With RPBE, we obtain for an ordered alloy with Sn substituting for 1 of 8 Si atoms in elemental silicon in No. 227 (neutral Si7Sn supercell, space group P-43m, (111)[11-2] shear, all other stress components relaxed) a true shear stress (at 21% shear strain) of 5.89 GPa, a true shear stress (at 24.5% shear strain) of 6.09 GPa, a true shear stress (at 28% shear strain) of 6.18 GPa and a true shear stress (at 31.5% shear strain) of 6.00 GPa.